Computed values

r2SCAN+rVV10 gives CaVCrB6 [Imm2] a calculated VBM–CBM gap of 0.00 eV.

DFT-PBEsol predicts that the Ga$_{6}$PAs$_{5}$ (010) surface [Cm] (17.9 Å thick film) has a calculated VBM–CBM gap of 0.79 eV.

HSEsol gives Ag$_{8}$Sb [I4/mmm] a calculated VBM–CBM gap of 0.00 eV.

DFT-HSE06 gives the LaCoBN (100) surface [P4/nmm] (9.2 Å thick film) a calculated VBM–CBM gap of 0.00 eV.